Calculated properties

Compound	Space group	System	Method	Result	observed
InAl4P5	R3m	-3% uniaxial strain along [0001]	PBE	lowest zone-center optical phonon frequency (negative if imaginary) 51.53 1/cm	-
In4Se3S	P3m1	-	PBE+D3(BJ)	lowest zone-center optical phonon frequency (negative if imaginary) 18.59 1/cm	-
Rb2CuBiCl6	P-3m1	-	PET-OMat-S (machine-learned potential)	lowest zone-center optical phonon frequency (negative if imaginary) -55.35 1/cm	-
PbSi2N4	Imma	-	MACE-MPA-0+D3(BJ) (machine-learned potential)	lowest zone-center optical phonon frequency (negative if imaginary) 80.02 1/cm	-
AlCl3	C2/m	-	r²SCAN+D3(BJ)-ATM	lowest zone-center optical phonon frequency (negative if imaginary) 119.0 1/cm; one-third of the trace of the high-frequency dielectric tensor 2.950; direction-averaged n(0) 1.718	refractive index 1.56 (at 589 nm)
AlNi	R-3m	-	SevenNet-0 (machine-learned potential)	lowest zone-center optical phonon frequency (negative if imaginary) 228.8 1/cm	-
W3MoS8	P-6m2	-1.2% uniaxial strain along [0001]	PBE+D3(BJ)	lowest zone-center optical phonon frequency (negative if imaginary) 22.39 1/cm; one-third of the trace of the high-frequency dielectric tensor 12.21	-
half-Heusler HfPtGe	-	-	AM05	lowest zone-center optical phonon frequency (negative if imaginary) 170.5 1/cm	-
NbMoS4	P-6m2	+1% biaxial strain in the (0001) plane	PBE+D3(BJ)	lowest zone-center optical phonon frequency (negative if imaginary) 28.63 1/cm	-
HfZrN2	P-6m2	-2.4% biaxial strain in the (0001) plane	PET-MAD-S 1.6 (machine-learned potential)	lowest zone-center optical phonon frequency (negative if imaginary) 167.2 1/cm	-
ZrMoN2	P-6m2	+1% biaxial strain in the (0001) plane	vdW-DF-cx	lowest zone-center optical phonon frequency (negative if imaginary) 134.0 1/cm	-
wurtzite GaN	-	at 10 GPa	Tersoff (force field)	lowest zone-center optical phonon frequency (negative if imaginary) 151.1 1/cm	-